First-principles data

According to r2SCAN, manganese sulfide (MnS) [P4/nmm] (under 2 GPa pressure) has a computed band gap of 0.00 eV.

According to rVV10, MgGeO2 [P4/nmm] has a cell volume per atom of 13.9 A^3/atom.

At the MACE-MPA-0 (machine-learned potential) level, PbSnBa2O6 [P4/mmm] shows a G_H of 64.95 GPa, a Young's modulus (Voigt–Reuss–Hill average) of 163.4 GPa, an elastic tensor component C11 of 212.9 GPa, an elastic tensor component C12 of 66.14 GPa, an elastic tensor component C13 of 61.28 GPa and an elastic tensor component C33 of 211.1 GPa.

According to PET-OMat-S (machine-learned potential), Al5PAs3Sb [Imm2] (+2.4% equibiaxial strain in (001)) has an E_strained − E_unstrained of 8.404 meV per atom and an average in-plane stress (tensile positive) of 2.267 GPa.

According to GFN1-xTB (tight binding), Ga6ZnSiN8 [Pm] has a lowest q = 0 optical phonon frequency ν_opt (minus sign if imaginary) of 63.05 1/cm.

According to PBE, LaAsS3 [P2_1/m] has a ΔE_f of -1.16 eV per atom.

At the LDA (VWN) level, VMn2AuO4 [Pmmm] shows a DOS within ~0.2 eV of E_F of 0.512 states/eV per atom, a spin polarization near E_F of 38.91 % and a maximum spin magnetic moment on a single atom of 4.124 μB.

At the LDA level, CdCl2-type nickel chloride [R-3m] (-1.5% equibiaxial strain in (0001)) shows a lowest q = 0 optical phonon frequency ν_opt (minus sign if imaginary) of 186.6 1/cm.

According to SevenNet-l3i5 (machine-learned potential), AlGa4InN6 [P3m1] has a cell volume per atom of 12.2 A^3/atom.

According to MACE-MPA-0 (machine-learned potential), a sheet of Ge2S3Se has a ΔE_f of -0.15 eV per atom.

At the LDA level, PbBiFeTiO6 [Imm2] shows a maximum spin magnetic moment on a single atom of 4.014 μB.

At the r2SCAN level, NbN [P63/mmc] (on the lattice of ZrN) (remark: doubtful) shows an average band velocity magnitude at E_F of 4.590 10⁵ m/s.

At the PET-MAD-S 1.6 (machine-learned potential) level, BaSrCl4 [P4/mmm] shows a ΔE_f of -2.92 eV per atom.

According to rev-vdW-DF2, MoSnS4 [P-6m2] (+2.4% equibiaxial strain in (0001)) has a computed band gap of 0.00 eV.

At the PBE level, ordered ZnS0.875Se0.125 [Pm] (+1.5% strain applied along the [010] axis) shows an E_strained − E_unstrained of 1.025 meV per atom and a uniaxial stress (tension positive) of 1.176 GPa.

At the PBEsol level, NbZr4HfN6 [Cm] shows a cell volume per atom of 11.5 A^3/atom.

At the r2SCAN level, a sheet of CdAs2SnS6 (on the lattice of CdP2SnS6) shows an ionization potential (IP) of 5.70 eV.

At the PBEsol level, ordered SnS1.25Se0.75 [Cm] (-3% equibiaxial strain in (001)) (remark: doubtful) shows a hole effective mass m_h* harmonically averaged over directions of 0.640 m_e.

At the rigid-ion Morse (force field) level, ZnMg2O3 [P-3m1] (-1% strain applied along the [0001] axis) (remark: without LO-TO splitting) shows a highest optical phonon frequency at Γ of 719 1/cm.

At the PBEsol level, a sheet of ScSbSeTe2 (isotropic in-plane strain of +2%) shows a hole effective mass m_h* harmonically averaged over directions of 0.209 m_e, an E_strained − E_unstrained of 5.884 meV per atom and an average in-plane stress (tensile positive) of 1.563 N/m.

At the PBEsol level, Ti2PbSrO6 [I-42m] shows a computed min. direct gap of 1.988 eV.

According to PET-OMAD-S (machine-learned potential), sodium oxide (Na2O) [Pnma] (+2% strain applied along the [100] axis) has an E_strained − E_unstrained of 1.265 meV per atom and a uniaxial stress (tension positive) of 1.563 GPa.

At the PBEsol level, a sheet of ReMoTe4 shows a DOS within ~0.2 eV of E_F of 0.370 states/eV per atom.

According to r2SCAN, Zn3HgCd2S6 [P3m1] has a cell volume per atom of 22.5 A^3/atom.